Computed values

Compound	Symmetry	Case	Method	Remark	Result	measured
CdInGaSiO6	R3	-	DFT (PBEsol)	-	electron band mass 0.23 m₀	-
V3CN2	Ima2	same cell size and shape as Ta3CN2	SCAN	-	calculated band gap Eg 0.00 eV	-
NaGaSTe	Cc	-	MACE-MPA-0+D3(BJ) (machine-learned potential)	doubtful: it relaxed to a cell whose proportions differ from the given one's by over 8%	incompressibility 29 GPa	-
AuInSn	F-43m	-	N12	-	near-Fermi-level density of states (DOS, window half-width ≈ 0.2 eV) 0.364 states/eV per atom; average electron speed at the Fermi level 10.72 10⁵ m/s	-
TiPb2S3Se3	P3m1	-	vdW-DF3-opt1	-	near-Fermi-level density of states (DOS, window half-width ≈ 0.2 eV) 0.452 states/eV per atom	-
GaSb	Fm-3m	-	DFT-LDA	-	mean atomic volume 22.5 Å3/atom	-
BaO4Br2	Ccce	-	rVV10	-	electron band mass 0.64 m₀	-
Cu2SiS2Te	Imm2	-	r2SCAN meta-GGA	doubtful	static relative permittivity 10.6	-
ordered Mg0.5Zn0.5Te	P-4m2	SL with (m, n) = (3, 3)	DFT (PBEsol)	-	mean atomic volume 30.5 Å3/atom	-
AgSbSe	C2/m	-	r2SCAN meta-GGA	without LO-TO splitting	maximum zone-center phonon frequency (no LO-TO splitting) 188 1/cm	-
WRh2Cu	Pmmm	-	AM05	-	mean atomic volume 13.5 Å3/atom	-
Ag2VPO6	C2/m	ε_biax = +2% in the (010) plane	DFT (PBEsol)	without LO-TO splitting	maximum zone-center phonon frequency (no LO-TO splitting) 1024 1/cm	-
YRh2Zn3	P6/mmm	-	r2SCAN meta-GGA	-	room-temperature resistivity 16.1 micro-ohm cm	-
A15 V3Sn	-	ε_biax = +0.5% in the (001) plane	CHGNet 0.3.0 (machine-learned potential)	without LO-TO splitting	maximum zone-center phonon frequency (no LO-TO splitting) 218 1/cm	-
ScNiAl2	Cmcm	-	vdW-DF-C09	-	near-Fermi-level density of states (DOS, window half-width ≈ 0.2 eV) 0.432 states/eV per atom	-
FrCdI3	Pm-3m	-	DFT-LDA	-	near-Fermi-level density of states (DOS, window half-width ≈ 0.4 eV) 0.638 states/eV per atom	-
SnGeSiO6	P312	-3% biaxial strain in the (0001) plane	DFT (PBEsol)	-	mean atomic volume 9.3 Å3/atom	-
CrSeTe	P3m1	-	mBEEF	-	near-Fermi-level density of states (DOS, window half-width ≈ 0.2 eV) 0.413 states/eV per atom; average electron speed at the Fermi level 5.562 10⁵ m/s; electron spin polarization in an energy window around EF 32.21 %; largest atomic spin magnetic moment 3.037 μB	-
BaPb2F6	Immm	at 5 gigapascals	HSE06+BSE	-	binding energy of the first direct exciton 1.018 eV; lowest bright exciton energy 5.227 eV; n_BSE(589 nm) 1.898	-
MgS	P4_2/mnm	-	HSE06 hybrid DFT	-	ρ 1.980 g/cm^3; average nearest-neighbor distance 2.431 Å; cell length a 6.829 Å; unit-cell edge length c 4.055 Å; average nearest-neighbor distance at the 4-coordinate S site 2.450 Å	MgS (cubic, Fm-3m): density = 2.68 g/cm³ (298 K)
ordered NbS1.25Se0.75	P3m1	-	HSE06+D3(BJ)	-	heat of formation -1.14 eV/atom	-
MgLa3Y2	P4/mmm	uniaxial [110] strain of -1.5%	optB88-vdW	-	mean atomic volume 33.0 Å3/atom	-
BeCd3STe3	P3m1	-	GLLB-SC	-	calculated band gap Eg 1.37 eV	-
TaCdAg	P4/nmm	-	HSE06 hybrid DFT	-	calculated band gap Eg 0.00 eV	-
Fe3Al	Fm-3m	+2% biaxial strain in the (001) plane, other dimensions held	SevenNet-0 (machine-learned potential)	without LO-TO splitting	maximum zone-center phonon frequency (no LO-TO splitting) 320 1/cm	-
LaMoN2	P4/mmm	-	vdW-DF-C09	-	near-Fermi-level density of states (DOS, window half-width ≈ 0.2 eV) 0.336 states/eV per atom; average electron speed at the Fermi level 6.507 10⁵ m/s	-
ordered In0.5Al0.5P	I-42d	-	r2SCAN meta-GGA	-	wavenumber of the lowest-lying optical phonon at the Brillouin zone centre (negative if imaginary) 86.13 1/cm	-
rhombohedral GeTe	-	-	mBEEF	-	calculated band gap Eg 0.42 eV	optical gap = 0.5 eV
Ti3Al3Si2C4	P-3m1	-	AM05	-	heat of formation -0.30 eV/atom	-
Co2Si2Ge	P-3m1	-	DFT (PBEsol)	without LO-TO splitting	maximum zone-center phonon frequency (no LO-TO splitting) 409 1/cm	-
Mg2LaAs2	P-3m1	-	DFT (PBEsol)	-	calculated band gap Eg 0.00 eV	-
Hf5Pd	P4/mmm	-	DFT (PBEsol)	without LO-TO splitting	maximum zone-center phonon frequency (no LO-TO splitting) 145 1/cm	-